zinc blende CdS (F-43m, #216); DFT (PBEsol); νH 0.370; polycrystalline P-wave velocity 4.207 km s⁻¹; S-wave velocity of the polycrystalline material 1.911 km s⁻¹; Debye temperature derived from elastic moduli 220.6 K [measured: CdS (P63mc): longitudinal speed of sound 4.47 km/s, transverse speed of sound 1.76 km/s; CdS (hexagonal, P63mc): Poisson's ratio 0.38 (polycrystal, 293 K); CdS (wurtzite, P63mc): Debye temperature 219 K (0 K)]